HfN4NbTi2 (Pmm2), same cell size and shape as HfZr2NbN4 | r2SCAN+rVV10 | density of states within about 0.2 eV of the Fermi level: 0.490 states/eV per atom
N2Sc2Ti (R-3m) | HSE03+SOC | density of states within about 0.2 eV of the Fermi level: 0.354 states/eV per atom